Simulation summary

At the DFT (PBE) level, Cr7MoN8 (Cm) (+1.5% biaxial strain in the (001) plane, other dimensions held) (remark: doubtful) shows a theoretical E_gap of 0.00 eV.
At the DFT (PBEsol) level, Mg4VN4 (P-43m) (spins ferromagnetic) shows a net spin moment of 0.11 Bohr magnetons per atom.
According to MACE-MPA-0 (machine-learned potential), Sr2GaSbO6 (P4/mmm) (remark: without LO-TO splitting) has a maximum zone-center phonon frequency (no LO-TO splitting) of 728 1/cm.
According to HSE06 hybrid DFT, MgVAsO6 (Cm) (at 3 GPa) has a theoretical E_gap of 3.86 eV.